- the 180° domain wall on (11-20) in wurtzite ZnO, the armchair inversion boundary: LDA on r²SCAN+rVV10 geometries (remark: not checked against measurements) wall energy 217.3 mJ/m², barrier for the whole wall to move one step 146.4 mJ/m²